DFT results

[r2SCAN] NiFe2ZnN (space group #123): magnetic moment = 1.01 μB per atom
[r2SCAN] Cu8Ag (space group I4/mmm): lowest optical phonon at the zone centre (negative if imaginary) = 118.8 cm⁻¹